Simulation summary

Q: What does DFT-r2SCAN give for the (001) face of NiSeS in P2_13 (11.3 Å film)?
A: The density of states within about 0.2 eV of the Fermi level is 0.651 states/eV per atom.

Q: What does DFT-r2SCAN give for the (10-10) face of Ba2RhNi2 in R-3m (3.7 Å film) (remark: doubtful: a label or description may not fit the structure that was computed)?
A: The work function is 2.3 eV.

Task: estimate the DFT-r2SCAN result for the (100) surface of La6AgGa in I4/mmm (5.3 Å film).
Answer: work function 2.9 eV

Q: What does DFT-PBEsol give for the (100) face of AuCu3 in I4/mmm (7.4 Å film)?
A: The work function is 4.8 eV.

Q: What does DFT-HSE06 give for LiHg2GaTe4 in I-42m?
A: The volume is 33 Å³ per atom.

Task: estimate the MN15-L result for NaLa2TlSe2S2 in P2/m.
Answer: hole mass (harmonic mean over directions) 0.338 m_e

Q: What does DFT-r2SCAN give for a neutral Ga-on-P antisite (next to 2 Ga and 2 In) in InGa6P2As5 in Cm (28-atom cell)?
A: The mean outward shift of the defect site's first shell of neighbours is 0.052 Å and the largest shift of a host atom is 0.127 Å.

Q: What does DFT-PBEsol give for the (11-20) face of CoPd in P-6m2 (6.6 Å film)?
A: The density of states within about 0.2 eV of the Fermi level is 1.168 states/eV per atom, the spin polarisation near the Fermi level is -72.14 % and the largest spin moment on one atom is 2.084 μB.

Q: What does DFT-HSE06 give for a neutral vacant Al site (site 2 of 3) in FeIr4Al3 in P4/mmm (32-atom cell)?
A: The density of states within about 0.4 eV of the Fermi level is 0.125 states/eV per atom, the spin polarisation near the Fermi level is 29.42 %, the net spin moment of the cell is 17.9 μB and the largest spin moment on one atom is 3.697 μB.

Task: estimate the DFT-r2SCAN result for Ti2Cu3Al in Cmmm.
Answer: energy of formation -0.2 eV per atom

Task: estimate the DFT-r2SCAN result for Nb substituting for Ta (site 4 of 5) in Ta7Mo in Pmmm (1 in 28).
Answer: lattice constant a 3.285 Å, lattice constant b 4.647 Å, lattice constant c 9.283 Å, mean distance from the doped site to its 14 nearest neighbours 3.036 Å and change in volume per atom -0.011 %

Q: What does DFT-PBEsol give for ZrSc2Sn in P4/mmm?
A: The calculated band gap is 0.0 eV.

Task: estimate the optB86b-vdW result for the (110) face of Nb2MoZn in P4/mmm (9.2 Å film).
Answer: density of states within about 0.2 eV of the Fermi level 0.814 states/eV per atom

Task: estimate the DFT-PBEsol result for a neutral vacant Pb site in B1 PbTe (32-atom cell, Te-rich) (remark: doubtful).
Answer: defect formation energy 1.4 eV

Task: estimate the r²SCAN+rVV10 result for a neutral Ag-on-Mn antisite in MnPt2Ag in P4/mmm (32-atom cell, from the pure elements) (remark: doubtful: it includes the strain energy of another functional's geometry).
Answer: defect formation energy 1.8 eV

Q: What does HSEsol give for Sc2Ru12P7 in P-6?
A: The density of states within about 0.4 eV of the Fermi level is 0.338 states/eV per atom.

Q: What does DFT-r2SCAN give for the (100) face of LaNiSiN in P4/nmm (5.7 Å film)?
A: The mean distance to the nearest neighbour is 2.027 Å, the distance between the film's outermost nuclei is 4.017 Å and the shortest distance between two atoms is 1.747 Å.

Q: What does DFT-r2SCAN give for Sc2SnN in R-3m?
A: The density of states within about 0.2 eV of the Fermi level is 0.274 states/eV per atom and the mean Fermi velocity is 5.699 10⁵ m/s.

Q: What does DFT-r2SCAN give for Zr substituting for V in TaV2C2 in R-3m (1 in 14)?
A: The substitution energy is -0.1 eV.

Q: What does PET-MAD-S 1.6 (machine-learned potential) give for ordered Sb3Te0.5Se1.5 in Pm?
A: The bulk modulus is 44 GPa.

Task: estimate the DFT-HSE06 result for HfNbVMoO6 in R3 (remark: doubtful: the cells may be in different spin or electronic states, so their differences needn't come from the stated change).
Answer: net moment 0.4 μB per atom

Task: estimate the DFT-PBEsol result for MgHf4In5 in P4/mmm (remark: doubtful: the cell is unstable against strain in DFT).
Answer: elastic constant C11 170.7 GPa, elastic constant C12 44.33 GPa, elastic constant C13 63.51 GPa, elastic constant C33 138.6 GPa and elastic constant C44 -20.83 GPa

Q: What does DFT-PBEsol give for S at the N position in Hf6NO in P-31c (1 in 4)?
A: The density of states within about 0.4 eV of the Fermi level is 0.563 states/eV per atom.

Q: What does optB86b-vdW give for the (010) face of Al3P2Sb in Imm2 (12.1 Å film) (remark: doubtful: it includes the strain energy of another functional's geometry)?
A: The surface energy is 1.1 J/m².

Task: estimate the HSE06@PBE result for a sheet of BiTeCl in P63mc (1 layer) (remark: doubtful).
Answer: ionization potential 6.2 eV

Q: What does DFT-r2SCAN give for a (11-20) thin film of Mg2InN (about 8 Å thick (on the ordered crystal's own axes), with Sc for the outermost In) (remark: doubtful)?
A: The density of states within about 0.2 eV of the Fermi level is 0.306 states/eV per atom.

Q: What does DFT-r2SCAN give for Cd substituting for Zr in ZrSiO4 in I41/amd (1 in 6)?
A: The substitution energy is 12.4 eV.

Q: What does DFT-PBEsol give for BaIr2PdGa4 in R-3m (remark: doubtful)?
A: The density of states within about 0.4 eV of the Fermi level is 0.370 states/eV per atom.

Q: What does DFT-r2SCAN give for InGa4P4As in R3m?
A: The volume is 22 Å³ per atom.

Q: What does PET-OMat-S (machine-learned potential) give for a neutral Ar interstitial defect in Mg2Pt6B in P4/mmm (36-atom cell, from the pure elements)?
A: The defect formation energy is 5.2 eV.

Q: What does DFT-r2SCAN give for a neutral Rh-on-Zn antisite in RhPt2Zn4 in I4/mmm (28-atom cell)?
A: The mean outward shift of the defect site's first shell of neighbours is -0.013 Å and the largest shift of a host atom is 0.151 Å.

Q: What does DFT-r2SCAN give for Sr2Cu3S4O in Imm2?
A: The volume is 19 Å³ per atom.